With HSE06 + SOC, we obtain for electrons in the conduction band of BaSn2O3 (space group C2/c, #15) a thermoelectric power (TEP) at 900 K with doping of 1e+18 per cubic centimetre of -672 μV/K, a thermoelectric power (TEP) at 900 K with doping of 1e+19 per cubic centimetre of -474 μV/K, a thermoelectric power (TEP) at 900 K with doping of 1e+20 per cubic centimetre of -275 μV/K and a thermoelectric power (TEP) at 900 K with doping of 1e+21 per cubic centimetre of -85 μV/K.
With r2SCAN + SOC, we obtain for holes in ZrSe2S (space group P21/m) (remark: The undoped crystal's own electrons and holes change the coefficient by 10 μV/K or more up to 10¹⁸ per cm³ at 600 K and up to 10¹⁹ at 900 K, and the second set's often at heavier doping and lower temperature too. Those values, of which some even have their sign reversed, hang on the gap, and on giving electrons and holes the same relaxation time. r2SCAN usually makes a gap too narrow. HSE06 gives these bands a gap of 1.25 eV) a thermoelectric power (TEP) at 900 K with doping of 1e+18 per cubic centimetre of -348 μV/K, a thermoelectric power (TEP) at 900 K with doping of 1e+19 per cubic centimetre of 196 μV/K, a thermoelectric power (TEP) at 900 K with doping of 1e+20 per cubic centimetre of 378 μV/K and a thermoelectric power (TEP) at 900 K with doping of 1e+21 per cubic centimetre of 190 μV/K.
Calculations on electrons in the conduction band of SrGeTeO6 (space group P312, #149) with r2SCAN + SOC yield a thermoelectric power (TEP) at 900 K with doping of 1e+18 per cubic centimetre of -547 μV/K, a thermoelectric power (TEP) at 900 K with doping of 1e+19 per cubic centimetre of -350 μV/K and a thermoelectric power (TEP) at 900 K with doping of 1e+20 per cubic centimetre of -167 μV/K.
With HSE06 + SOC, we obtain for electrons in the conduction band of Y(SeO3)F (space group P21/c, #14) a thermoelectric power (TEP) at 900 K with doping of 1e+18 per cubic centimetre of -762 μV/K, a thermoelectric power (TEP) at 900 K with doping of 1e+19 per cubic centimetre of -564 μV/K, a thermoelectric power (TEP) at 900 K with doping of 1e+20 per cubic centimetre of -366 μV/K and a thermoelectric power (TEP) at 900 K with doping of 1e+21 per cubic centimetre of -176 μV/K.